Zr$_5$RhZn$_4$ (P4/mmm)
functional: BEEF-vdW
mean density of states in a window of roughly ±0.2 eV centred on E$_F$: 0.537 states/eV per atom